Compound & Symmetry & Theory & Elastic constant C$_{44}$ [GPa] & Poisson's ratio (Hill) & Speed of sound (longitudinal, polycrystalline) [km s⁻¹] & Polycrystalline shear wave velocity [km s⁻¹] & θ$_D$ from elastic constants [K] \\
\hline
HfZr2Zn3 & P4/mmm & PET-OMat-S (machine-learned potential) & 68.71 & 0.337 & 4.378 & 2.174 & 275.0 \\